Simulation summary

When a perfect crystal of C11b MoSi2 (stretched perpendicular to the (103) plane at 0 K, zero lateral and shear strain, smallest unit cell, which cannot slip, positive values tensile) is calculated with GGA-PBEsol, the normal stress at 18% elongation is 41.1 GPa, the normal stress at 18.75% elongation is 41.2 GPa, the normal stress at 19.5% elongation is 41.1 GPa, the normal stress at 21% elongation is 40.5 GPa, the normal stress at 24% elongation is 38.5 GPa and the normal stress at 27% elongation is 35.6 GPa.